DFT results

HSE06 on r²SCAN geometries run on amorphous In-Ga-Zn oxide (In:Ga:Zn = 1:1:4), O atom (bonded to 2 In and 1 Ga; 3.29 Å from the defect) at an O vacancy holding one H (charge -1; as H on metal; the missing O was bonded to 1 In and 3 Zn; nearest metals Zn at 1.7 Å, Zn at 1.9 Å, Zn at 2.0 Å, In at 2.4 Å and Zn at 3.6 Å) (remark: such values missed their lab check; a learned potential made the glass; it may ionize in a larger cell; metals trap two of the electrons, and in HSE06 such forms are almost never as stable as charge +1; includes a lasting rearrangement of the glass) finished: NQCC C_Q for ¹⁷O = 4.05 MHz
r²SCAN run on amorphous Ga2O3, O atom (of a hydroxyl; neighbours Ga at 1.87 Å (which has 4 O), Ga at 2.22 Å (5 O); H at 0.969 Å; 0.97 Å from the defect) at interstitial H (charge +1; as a hydroxyl; nearest metals Ga at 2.4 Å, Ga at 2.7 Å, Ga at 3.1 Å, Ga at 3.3 Å and Ga at 3.3 Å) (remark: such values missed their lab check; a learned potential made the glass; the sign means little, as η is near 1) finished: NQCC C_Q for ¹⁷O = -6.72 MHz, EFG asymmetry parameter η = 1
r²SCAN run on non-crystalline In–Ga–Zn oxide with [In]:[Ga]:[Zn] = 2:1:1, O atom (bonded to 2 In and 1 Zn; to 3 In and 1 Zn without the defect; 2.78 Å from the defect) at an O vacancy with one H 3.4 Å away (charge -1; as H on metal; the missing O was bonded to 3 In and 1 Zn; the metals nearest to the vacant site are Ga at 1.6 Å, In at 1.7 Å, In at 2.4 Å, Zn at 3.0 Å and In at 3.6 Å) (remark: such values missed their lab check; a learned potential made the glass; metals trap two of the electrons, and in HSE06 such forms are almost never as stable as charge +1) finished: NQCC C_Q for ¹⁷O = 4.78 MHz, EFG asymmetry parameter η = 0.34
r²SCAN run on non-crystalline In–Ga–Zn oxide with [In]:[Ga]:[Zn] = 4:2:3, O atom (bonded to 2 Ga and 1 Zn; 3.17 Å from the defect) at an O vacancy holding one H (charge -1; as H on metal; the missing O was bonded to 2 In and 2 Zn; nearest metals In at 1.7 Å, In at 2.1 Å, Zn at 2.3 Å, Zn at 2.3 Å and In at 3.2 Å) (remark: such values missed their lab check; a learned potential made the glass; metals trap two of the electrons, and in HSE06 such forms are almost never as stable as charge +1; the sign means little, as η is near 1) finished: NQCC C_Q for ¹⁷O = -4.89 MHz, EFG asymmetry parameter η = 0.96
LAK on r²SCAN geometries run on a-In-Zn-O (cation ratio In:Zn = 1:1), O atom (bonded to 3 In and 1 Zn; 2.88 Å from the defect) at interstitial H (charge +1; as a hydroxyl; nearest metals In at 2.6 Å, Zn at 2.6 Å, In at 2.6 Å, In at 2.7 Å and In at 3.2 Å) (remark: such values missed their lab check; a learned potential made the glass) finished: NQCC C_Q for ¹⁷O = -2.63 MHz
LAK on r²SCAN geometries run on a-Ga-Zn-O (cation ratio Ga:Zn = 1:2), O atom (bonded to 3 Ga; 2.93 Å from the defect) at an O vacancy holding one H (charge -1; as H on metal; the missing O was bonded to 1 Ga and 3 Zn; nearest metals Ga at 1.7 Å, Zn at 1.9 Å, Zn at 2.1 Å, Zn at 2.3 Å and Ga at 3.5 Å) (remark: such values missed their lab check; a learned potential made the glass; metals trap two of the electrons, and in HSE06 such forms are almost never as stable as charge +1) finished: NQCC C_Q for ¹⁷O = 5.25 MHz
r²SCAN run on a-Ga-Zn-O (cation ratio Ga:Zn = 2:1), O atom (bonded to 3 Ga; 3.40 Å from the defect) at interstitial H (charge -1; as H on metal; nearest metals Ga at 1.5 Å, Zn at 2.2 Å, Ga at 2.7 Å, Ga at 3.2 Å and Zn at 3.7 Å) (remark: such values missed their lab check; a learned potential made the glass; usually not the lowest form at this charge) finished: NQCC C_Q for ¹⁷O = 4.11 MHz, EFG asymmetry parameter η = 0.18
HSE06 on r²SCAN geometries run on non-crystalline In–Ga–Zn oxide with [In]:[Ga]:[Zn] = 3:2:1, O atom (neighbours Ga at 1.93 Å (which has 4 O), In at 2.04 Å (4 O), In at 2.20 Å (5 O), In at 2.50 Å (5 O); 2.03 Å from the defect) at an O vacancy (charge +2; the missing O was bonded to 1 In, 1 Ga and 1 Zn; nearest metals Ga at 2.1 Å, Zn at 2.1 Å, In at 2.2 Å, Ga at 3.1 Å and Ga at 3.3 Å) (remark: such values missed their lab check; a learned potential made the glass) finished: NQCC C_Q for ¹⁷O = 2.52 MHz, EFG asymmetry parameter η = 0.56
HSE06 on r²SCAN geometries run on amorphous In-Ga oxide (In:Ga = 1:2), O atom (bonded to 1 In and 2 Ga; 3.45 Å from the defect) at interstitial H (charge -1; as a hydroxyl; nearest metals Ga at 2.4 Å, Ga at 2.5 Å, Ga at 2.6 Å, Ga at 2.6 Å and In at 2.8 Å) (remark: such values missed their lab check; a learned potential made the glass; metals trap two of the electrons, and in HSE06 such forms are almost never as stable as charge +1; includes a lasting rearrangement of the glass) finished: NQCC C_Q for ¹⁷O = 4.80 MHz
LAK on r²SCAN geometries run on amorphous In-Zn oxide (In:Zn = 1:3), O atom (bonded to 3 In and 1 Zn; 2.75 Å from the defect) at interstitial H (charge +1; as a hydroxyl; nearest metals Zn at 2.3 Å, In at 2.5 Å, In at 2.5 Å, In at 2.7 Å and In at 2.8 Å) (remark: such values missed their lab check; a learned potential made the glass) finished: NQCC C_Q for ¹⁷O = -1.79 MHz
HSE06 on r²SCAN geometries run on a-In-Ga-O (cation ratio In:Ga = 2:1), O atom (neighbours Ga at 1.88 Å (which has 5 O), In at 2.06 Å (5 O), In at 2.29 Å (6 O), In at 2.39 Å (6 O); 2.56 Å from the defect) at interstitial H (charge -1; as H on metal; nearest metals In at 1.7 Å, Ga at 2.6 Å, In at 2.8 Å, In at 3.0 Å and In at 3.4 Å) (remark: such values missed their lab check; a learned potential made the glass; usually not the lowest form at this charge; includes a lasting rearrangement of the glass; the sign means little, as η is near 1) finished: NQCC C_Q for ¹⁷O = -3.08 MHz, EFG asymmetry parameter η = 0.98
HSE06 on r²SCAN geometries run on a-In-Zn-O (cation ratio In:Zn = 1:5), O atom (bonded to 4 Zn; 2.67 Å from the defect) at interstitial H (charge -1; as a hydroxyl; nearest metals Zn at 2.4 Å, Zn at 2.4 Å, Zn at 2.4 Å, Zn at 2.6 Å and Zn at 2.7 Å) (remark: such values missed their lab check; a learned potential made the glass; metals trap two of the electrons, and in HSE06 such forms are almost never as stable as charge +1; includes a lasting rearrangement of the glass) finished: NQCC C_Q for ¹⁷O = 0.89 MHz
r²SCAN run on non-crystalline In–Ga–Zn oxide with [In]:[Ga]:[Zn] = 1:1:2, O atom (bonded to 1 In, 1 Ga and 1 Zn; 2.99 Å from the defect) at an O vacancy holding two H (charge +2; as one H on metal and a hydroxyl; the missing O was bonded to 1 In, 1 Ga and 2 Zn; nearest metals Zn at 2.0 Å, Zn at 2.0 Å, In at 2.2 Å, Ga at 2.4 Å and Zn at 3.4 Å) (remark: such values missed their lab check; a learned potential made the glass) finished: NQCC C_Q for ¹⁷O = 5.87 MHz, EFG asymmetry parameter η = 0.50
r²SCAN run on non-crystalline In2O3, O atom (neighbours In at 2.06 Å (which has 5 O), In at 2.17 Å (6 O), In at 2.20 Å (4 O); 2.69 Å from the defect) at an O vacancy with one H 2.8 Å away (charge -1; as H on metal; the missing O was bonded to 4 In; the metals nearest to the vacant site are In at 1.8 Å, In at 2.1 Å, In at 2.1 Å, In at 2.6 Å and In at 3.7 Å) (remark: such values missed their lab check; a learned potential made the glass; it may ionize in a larger cell; metals trap two of the electrons, and in HSE06 such forms are almost never as stable as charge +1) finished: NQCC C_Q for ¹⁷O = 3.63 MHz, EFG asymmetry parameter η = 0.02
r²SCAN run on non-crystalline In–Ga–Zn oxide with [In]:[Ga]:[Zn] = 2:1:3, O atom (bonded to 2 In, 1 Ga and 1 Zn; 3.40 Å from the defect) at an O vacancy (charge 0; the missing O was bonded to 3 In and 1 Zn; nearest metals In at 1.7 Å, Zn at 1.9 Å, In at 2.5 Å, In at 2.6 Å and In at 3.2 Å) (remark: such values missed their lab check; a learned potential made the glass; includes a lasting rearrangement of the glass) finished: NQCC C_Q for ¹⁷O = -2.52 MHz, EFG asymmetry parameter η = 0.66
LAK on r²SCAN geometries run on non-crystalline In–Ga–Zn oxide with [In]:[Ga]:[Zn] = 3:1:1, O atom (bonded to 3 In; 3.83 Å from the defect) at an O vacancy holding one H (charge -1; as H on metal; the missing O was bonded to 2 In and 2 Zn; nearest metals Zn at 1.7 Å, In at 2.2 Å, Zn at 2.3 Å, In at 2.6 Å and Zn at 3.7 Å) (remark: such values missed their lab check; a learned potential made the glass; it may ionize in a larger cell; metals trap two of the electrons, and in HSE06 such forms are almost never as stable as charge +1) finished: NQCC C_Q for ¹⁷O = 4.93 MHz